DFT results

interstitial Mo in amorphous ZrB2, geometry-optimized from the largest cavities, site average; r2SCAN (remark: this method missed its lab check; a learned potential made the glass; some hops end in hardly any well; single hops understate the barrier to diffusion); lowest single-hop migration barrier 2.66 eV; transition-state solution energy for the easiest hop, relative to bulk molybdenum 2.97 eV
a-InGaZnO4 model prepared by cooling at 270 K/ps, O atom (bonded to 1 In, 1 Ga and 2 Zn; 3.64 Å from the defect) at interstitial H (charge -1; as a hydroxyl; nearest metals Ga at 2.4 Å, In at 2.6 Å, In at 2.6 Å, Zn at 3.0 Å and Ga at 3.2 Å); HSE06 on r2SCAN geometries (remark: such values missed their lab check; a learned potential made the glass; it may ionize in a larger cell; metals trap two of the electrons, and in HSE06 such forms are almost never as stable as charge +1; includes a lasting rearrangement of the glass); ¹⁷O quadrupole coupling C_Q (eQV_zz/h) 3.71 MHz